First-principles data

## alpha-Co (10-10), film thickness 13.0 Å
PBE results
mean distance to the nearest neighbour: 2.450 Å
distance between the film's outermost nuclei: 11.34 Å
shortest distance between two atoms: 2.421 Å

## epsilon-Cu3Sn (Pmmn), (100) surface, 6.4 Å film
r²SCAN results
mean distance to the nearest neighbour: 2.606 Å
distance between the film's outermost nuclei: 4.784 Å
shortest distance between two atoms: 2.528 Å

## Ti₂CN (010) (No. 65), film thickness 10.6 Å
r²SCAN results
mean distance to the nearest neighbour: 2.072 Å
distance between the film's outermost nuclei: 8.650 Å
shortest distance between two atoms: 1.992 Å

## Mo (110) (No. 229), film thickness 13.4 Å
PBE results
mean distance to the nearest neighbour: 2.679 Å
distance between the film's outermost nuclei: 10.99 Å
shortest distance between two atoms: 2.650 Å

## HfSnN₂Cl₂, two-dimensional (2D) nanosheet
PBEsol results
mean distance to the nearest neighbour: 2.292 Å
height between the outermost atoms: 6.405 Å
lattice constant a: 3.474 Å
lattice constant b: 6.326 Å
mean distance from Hf to its 4 nearest neighbours: 2.156 Å

## MoOs (P-6m2), (11-20) surface, 6.9 Å film
PBEsol results
mean distance to the nearest neighbour: 2.577 Å
distance between the film's outermost nuclei: 5.388 Å
shortest distance between two atoms: 2.551 Å

## HfVGe, (001)-oriented film, about 7 Å thick, orientation given in the ordered crystal's axes, with gallium in place of the outermost germanium
PBE results
mean distance to the nearest neighbour: 2.658 Å
height between the outermost atoms: 4.758 Å
distance from a replaced site to the nearest atom of the rest of the film: 2.671 Å

## Al₂NP (11-20) (No. 156), film thickness 3.5 Å
r²SCAN results
mean distance to the nearest neighbour: 1.902 Å
distance between the film's outermost nuclei: 2.730 Å
shortest distance between two atoms: 1.772 Å

## Cu2InAlO4 (P-3m1), (11-20) surface, 4.6 Å film
PBEsol results
mean distance to the nearest neighbour: 1.852 Å
distance between the film's outermost nuclei: 3.313 Å
shortest distance between two atoms: 1.781 Å

## PdPtSTe (No. 160), two-dimensional (2D) nanosheet, number of layers: 2
r2SCAN+D3(BJ) results
mean distance to the nearest neighbour: 2.467 Å
height between the outermost atoms: 10.04 Å
mean spacing of the layers: 6.278 Å

## Nb₂Se₃ (010) (No. 11), film thickness 6.9 Å
PBE results
mean distance to the nearest neighbour: 2.497 Å
distance between the film's outermost nuclei: 6.224 Å
shortest distance between two atoms: 2.416 Å

## theta-Al₂Cu (101) (No. 140), film thickness 11.3 Å
PBEsol results
mean distance to the nearest neighbour: 2.490 Å
distance between the film's outermost nuclei: 9.989 Å
shortest distance between two atoms: 2.407 Å

## L12 Pd₃Fe (111), film thickness 6.6 Å
PBEsol results
mean distance to the nearest neighbour: 2.646 Å
distance between the film's outermost nuclei: 4.402 Å
shortest distance between two atoms: 2.613 Å

## Rb₂SnF₆ (10-10) (No. 164), film thickness 16.1 Å
PBE results
mean distance to the nearest neighbour: 2.215 Å
distance between the film's outermost nuclei: 14.07 Å
shortest distance between two atoms: 1.982 Å

## ZrMoSe₂Te₂ (No. 8), two-dimensional (2D) nanosheet, number of layers: 2
PBE+D3(BJ) results
mean distance to the nearest neighbour: 2.655 Å
height between the outermost atoms: 11.19 Å
mean spacing of the layers: 7.097 Å

## ZrSi2-type HfGe₂ (001), film thickness 5.6 Å
PBEsol results
mean distance to the nearest neighbour: 2.643 Å
distance between the film's outermost nuclei: 3.946 Å
shortest distance between two atoms: 2.525 Å

## ScAg2 (I4/mmm), (110) surface, 10.1 Å film
PBE results
mean distance to the nearest neighbour: 2.895 Å
distance between the film's outermost nuclei: 7.566 Å
shortest distance between two atoms: 2.870 Å

## WMo2 (Fmmm), (100) surface, 4.7 Å film
PBEsol results
mean distance to the nearest neighbour: 2.575 Å
distance between the film's outermost nuclei: 2.923 Å
shortest distance between two atoms: 2.517 Å

## C54 TiSi2 (Fddd), (001) surface, 10.7 Å film
PBE results
mean distance to the nearest neighbour: 2.519 Å
distance between the film's outermost nuclei: 8.555 Å
shortest distance between two atoms: 2.490 Å

## rock-salt YN (Fm-3m), (110) surface, 20.8 Å film
PBE results
mean distance to the nearest neighbour: 2.354 Å
distance between the film's outermost nuclei: 18.86 Å
shortest distance between two atoms: 2.262 Å

## WGeSi (Cmcm), (001) surface, 11.6 Å film
PBE results
mean distance to the nearest neighbour: 2.566 Å
distance between the film's outermost nuclei: 9.966 Å
shortest distance between two atoms: 2.516 Å

## Ni2GeSi (Pmn21), (010) surface, 10.5 Å film
PBEsol results
mean distance to the nearest neighbour: 2.305 Å
distance between the film's outermost nuclei: 9.653 Å
shortest distance between two atoms: 2.247 Å

## ordered AlP₀.₄As₀.₆ (100) (No. 119), film thickness 7.9 Å
r²SCAN results
mean distance to the nearest neighbour: 2.374 Å
distance between the film's outermost nuclei: 6.680 Å
shortest distance between two atoms: 2.330 Å

## Li₂ClF (110) (No. 123), film thickness 11.9 Å
PBE results
remark: doubtful: the cells may differ in a second way, such as a distortion that only some of them made, so their differences needn't come from the stated change
mean distance to the nearest neighbour: 2.157 Å
distance between the film's outermost nuclei: 10.25 Å
shortest distance between two atoms: 1.873 Å